The (001) surface of clinopyroxene NaScGe2O6 (8.0 Å film) was studied in HISS, where its VBM depth below vacuum equals 7.50 eV.